DFT results

PET-OMat-S (machine-learned potential) predicts that CaMgRb2F6 (Fm-3m) (+1% uniaxial strain along [001], other dimensions held) has a ΔE vs. the undeformed cell of 0.487 meV atom⁻¹ and a uniaxial stress (tension positive) of 0.977 GPa.

PBEsol gives InGaO3 (Cm) (-2.4% biaxial strain in the (010) plane) a ΔE vs. the undeformed cell of 10.76 meV atom⁻¹ and a half-trace of the in-plane stress tensor (compression negative) of -6.054 GPa.

GFN1-xTB (tight binding) predicts that MoSeS (P-3m1) (+3.6% biaxial strain in the (0001) plane, other dimensions held) (remark: doubtful: it relaxed to a cell whose proportions differ from the given one's by over 8%) has a ΔE vs. the undeformed cell of 25.06 meV atom⁻¹ and a half-trace of the in-plane stress tensor (compression negative) of 5.459 GPa.

PET-MAD-S 1.6+D3(BJ) (machine-learned potential) predicts that Cd7S5Se2 (R3m) (+2% uniaxial strain along [1-100], other dimensions held) has a ΔE vs. the undeformed cell of 2.646 meV atom⁻¹ and a uniaxial stress (tension positive) of 1.651 GPa.

PBE gives Rb2PbO3 (Cmc2_1) (-2% biaxial strain in the (001) plane) a ΔE vs. the undeformed cell of 4.577 meV atom⁻¹ and a half-trace of the in-plane stress tensor (compression negative) of -1.681 GPa.

PET-OMat-S (machine-learned potential) predicts that ordered Ga0.5Al0.5N (P3m1) (+1.5% biaxial strain in the (11-20) plane) has a ΔE vs. the undeformed cell of 5.977 meV atom⁻¹ and a half-trace of the in-plane stress tensor (compression negative) of 5.664 GPa.

SevenNet-l3i5 (machine-learned potential) predicts that M'-GdTaO4 (+1.5% biaxial strain in the (100) plane) has a ΔE vs. the undeformed cell of 3.977 meV atom⁻¹ and a half-trace of the in-plane stress tensor (compression negative) of 3.178 GPa.

PET-OMAD-S+D3(BJ) (machine-learned potential) gives a two-dimensional crystal of BiSbSe3 (+1.5% biaxial strain in its plane) a ΔE vs. the undeformed cell of 2.626 meV atom⁻¹ and a mean in-plane 2D stress (positive = tensile) of 0.981 N/m.

PET-MAD-S 1.6 (machine-learned potential) predicts that TaWRu3Co3 (P4mm) (+0.75% biaxial strain in the (001) plane) has a ΔE vs. the undeformed cell of 1.678 meV atom⁻¹ and a half-trace of the in-plane stress tensor (compression negative) of 2.697 GPa.

PET-OMAD-S (machine-learned potential) gives TaNbO5 (Pm) (+0.8% biaxial strain in the (001) plane) a ΔE vs. the undeformed cell of 2.372 meV atom⁻¹ and a half-trace of the in-plane stress tensor (compression negative) of 3.447 GPa.

GFN1-xTB (tight binding) gives CoNi3GeSi3 (Pm) (+1% biaxial strain in the (001) plane) (remark: doubtful: it relaxed to a cell whose proportions differ from the given one's by over 8%) a ΔE vs. the undeformed cell of 1.152 meV atom⁻¹ and a half-trace of the in-plane stress tensor (compression negative) of 1.512 GPa.

Tersoff (force field) predicts that 4H-Ge (P6_3/mmc) (+0.75% biaxial strain in the (10-10) plane) has a ΔE vs. the undeformed cell of 1.364 meV atom⁻¹ and a half-trace of the in-plane stress tensor (compression negative) of 1.278 GPa.

MACE-MPA-0+D3(BJ) (machine-learned potential) predicts that PtS2 (P-3m1) (-1% uniaxial strain along [11-20]) (remark: doubtful: it relaxed to a cell whose proportions differ from the given one's by over 8%) has a ΔE vs. the undeformed cell of 0.728 meV atom⁻¹ and a uniaxial stress (tension positive) of -1.268 GPa.

EAM (force field) gives PtCu3Al8 (C222) (-3% biaxial strain in the (100) plane, other dimensions held) a ΔE vs. the undeformed cell of 15.53 meV atom⁻¹ and a half-trace of the in-plane stress tensor (compression negative) of -5.393 GPa.

PET-OMAD-S (machine-learned potential) predicts that MnAl6 (Cmcm) (+1.5% biaxial strain in the (001) plane) has a ΔE vs. the undeformed cell of 4.136 meV atom⁻¹ and a half-trace of the in-plane stress tensor (compression negative) of 2.897 GPa.

PBEsol gives Rb2AgInBr6 (Fm-3m) (+1.2% biaxial strain in the (001) plane) a ΔE vs. the undeformed cell of 1.154 meV atom⁻¹ and a half-trace of the in-plane stress tensor (compression negative) of 0.528 GPa.

SevenNet-0 (machine-learned potential) gives PrNi2B2C (I4/mmm) (+2.4% biaxial strain in the (110) plane) a ΔE vs. the undeformed cell of 12.45 meV atom⁻¹ and a half-trace of the in-plane stress tensor (compression negative) of 7.113 GPa.

SevenNet-0 (machine-learned potential) predicts that CdAl2Se2Te2 (C2) (-3% biaxial strain in the (001) plane) has a ΔE vs. the undeformed cell of 9.950 meV atom⁻¹ and a half-trace of the in-plane stress tensor (compression negative) of -1.764 GPa.

MACE-MPA-0 (machine-learned potential) predicts that ordered GaP0.5As0.5 (Cm) (-3% biaxial strain in the (100) plane, other dimensions held) has a ΔE vs. the undeformed cell of 24.23 meV atom⁻¹ and a half-trace of the in-plane stress tensor (compression negative) of -6.185 GPa.

WC gives PbSiS3 (R3c) (+2% uniaxial strain along [0001]) a ΔE vs. the undeformed cell of 0.310 meV atom⁻¹ and a uniaxial stress (tension positive) of 0.235 GPa.

PET-OMat-S+D3(BJ) (machine-learned potential) predicts that BiSb3Se2Te4 (R3m) (-3% biaxial strain in the (0001) plane) has a ΔE vs. the undeformed cell of 10.32 meV atom⁻¹ and a half-trace of the in-plane stress tensor (compression negative) of -1.881 GPa.

MACE-MPA-0 (machine-learned potential) gives ordered Ta0.25Nb0.75N (C2) (+1.5% shear strain between [100] and [001]) a ΔE vs. the undeformed cell of 1.518 meV atom⁻¹ and a shearing stress of 2.967 GPa.

PBE gives CuPt-ordered In0.5Ga0.5P (R3m) (-1.2% biaxial strain in the (10-10) plane) a ΔE vs. the undeformed cell of 3.067 meV atom⁻¹ and a half-trace of the in-plane stress tensor (compression negative) of -1.696 GPa.

PET-OMat-S (machine-learned potential) predicts that Ba2In2O5 (Ima2) (-1% uniaxial strain along [100]) has a ΔE vs. the undeformed cell of 0.567 meV atom⁻¹ and a uniaxial stress (tension positive) of -0.981 GPa.

MACE-MPA-0 (machine-learned potential) predicts that MnCoF4 (Cmm2) (+1.6% uniaxial strain along [010]) has a ΔE vs. the undeformed cell of 1.324 meV atom⁻¹ and a uniaxial stress (tension positive) of 1.977 GPa.

PET-MAD-S 1.6 (machine-learned potential) gives CsO (Immm) (+2% biaxial strain in the (100) plane) a ΔE vs. the undeformed cell of 2.564 meV atom⁻¹ and a half-trace of the in-plane stress tensor (compression negative) of 0.713 GPa.

vdW-DF-cx gives ReO3-type AlF3 (-3% biaxial strain in the (001) plane) a ΔE vs. the undeformed cell of 24.78 meV atom⁻¹ and a half-trace of the in-plane stress tensor (compression negative) of -11.80 GPa.

rigid-ion Morse (force field) gives MgZn5O6 (P3m1) (+1.6% biaxial strain in the (10-10) plane, other dimensions held) a ΔE vs. the undeformed cell of 5.447 meV atom⁻¹ and a half-trace of the in-plane stress tensor (compression negative) of 4.511 GPa.

CHGNet 0.3.0 (machine-learned potential) predicts that Si2GeO6 (C222) (+1.5% biaxial strain in the (100) plane) has a ΔE vs. the undeformed cell of 2.808 meV atom⁻¹ and a half-trace of the in-plane stress tensor (compression negative) of 1.954 GPa.

MACE-MPA-0 (machine-learned potential) predicts that NiAgCu2 (R3m) (+2% uniaxial strain along [0001]) has a ΔE vs. the undeformed cell of 2.684 meV atom⁻¹ and a uniaxial stress (tension positive) of 3.180 GPa.

PBEsol gives WO3 (P4/nmm) (-1.5% biaxial strain in the (110) plane) a ΔE vs. the undeformed cell of 10.63 meV atom⁻¹ and a half-trace of the in-plane stress tensor (compression negative) of -8.598 GPa.

SevenNet-0 (machine-learned potential) predicts that Y2Sc3InN6 (Cm) (-3.6% biaxial strain in the (001) plane) has a ΔE vs. the undeformed cell of 36.59 meV atom⁻¹ and a half-trace of the in-plane stress tensor (compression negative) of -13.04 GPa.